{"formula": "titanium vanadium silicide (TiV2Si6)", "sg": "C222", "xc": "DFT (r2SCAN)", "magnetization M [μ_B/atom]": 0.00}
{"formula": "fresnoite-type V3K2O8", "case": "(101) face", "xc": "DFT (r2SCAN)", "remark": "may be polar", "E_surf [J m⁻²]": 0.65}